Simulation summary

At the DFT (PBEsol) level, Sc7MoN8 (space group P4/mmm) shows a net magnetization of 0.00 μB/atom.
According to DFT (r2SCAN), Ga4Si3P3N13 (space group #218) has a shear elastic modulus of 111 GPa and a tensile modulus of 277 GPa.